Simulation summary

Crystal, Space group, Method, Remark, Result
Cu2CoCl4, "I-42m, #121", r2SCAN+U, -, largest local moment 2.54 μB; volume magnetization μ0M 0.00 T; energy of the lowest non-ferromagnetic order relative to the ferromagnetic state -1 meV per magnetic atom
SmHg3, "Pm-3m, #221", DFT (r2SCAN), 4f moments left out, net magnetization 0.00 μ_B/atom